First-principles data

InGa4As5 (R3m) was studied in PET-OMat-S (machine-learned potential), where its formation energy per atom equals -0.29 eV/atom.
Within PBE, TiNbO4 (I-4m2) is found to have a theoretical density of 4.508 g/cm^3, a nearest-neighbor distance averaged over all atoms of 2.007 Å, a lattice parameter along the a axis of 3.928 Å, a cell length c of 9.776 Å and a smallest separation between any niobium atom and another atom of 2.006 Å.
Ag2CO3 (P21/m) (-2.4% uniaxial strain along [010], other dimensions held) was studied in WC, where its strain energy equals 3.963 meV/atom and its σ_uniaxial (tensile > 0) equals -4.440 GPa.
Within PBEsol, LaInO3 (#221) is found to have a formation energy per atom of -2.30 eV/atom.
HgSiO3 (C2/m) (at 6 GPa) was studied in PBE, where its cell volume per atom equals 11.5 A^3/atom.
Within PBEsol, ordered Sn0.5Si0.25Ge0.25O2 (#47) is found to have a lattice parameter along the a axis of 3.006 Å, a b of 6.414 Å, a cell length c of 6.536 Å, a theoretical density of 6.142 g/cm^3, a nearest-neighbor distance averaged over all atoms of 1.906 Å and a shortest Sn–X distance (X in the first shell) of 1.975 Å.
Within PW91, gamma-Ta5Si3 (-1% equibiaxial strain in (0001)) is found to have an electronic density of states near the Fermi level (within about 0.4 eV) of 0.614 states/eV per atom.
ordered Ba0.5Sr0.5HfO3 (#123) (+2% equibiaxial strain in (001)) was studied in HSE06@PBE, where its calculated Eg equals 5.21 eV.
NaLaTa2O6 (#123) (-1% equibiaxial strain in (110)) was studied in PBEsol, where its strain perpendicular to the (110) plane equals 1.002 %.
ordered CdS0.2Se0.8 (#160) (+2% equibiaxial strain in (001)) was studied in PBEsol, where its strain energy equals 5.483 meV/atom and its average in-plane stress (tensile positive) equals 1.716 GPa.
Within PBE, FeCo3 (Cmmm) (+2.25% uniaxial strain along [001], other dimensions held) is found to have an electronic density of states near the Fermi level (within about 0.2 eV) of 1.016 states/eV per atom, a mean Fermi speed of 3.080 10⁵ m/s, a spin polarisation near the Fermi level of -69.40 % and a largest single-site spin moment (m_max) of 2.541 μ_B.
Within PBE, WC-type VC is found to have an electronic DOS g(EF) of 1.196 states/eV per atom, a mean Fermi speed of 2.453 10⁵ m/s and an energy relative to the rock-salt phase of 361.5 meV/atom.
La3AlO6 (#148) (at the lattice parameters of La3ScO6) was studied in PBE, where its calculated smallest valence-to-conduction band gap at the same k-point equals 3.816 eV.
SnWO5 (Cc) (-3% uniaxial strain along [010]) was studied in r2SCAN, where its cell volume per atom equals 11.9 A^3/atom.
Na3NbO8 (I-42m) was studied in PBEsol, where its formation energy per atom equals -1.38 eV/atom.
Pb2ZrSnO6 (#160) (+1.6% equibiaxial strain in (0001)) was studied in PBE, where its effective mass of electrons equals 0.35 m_0.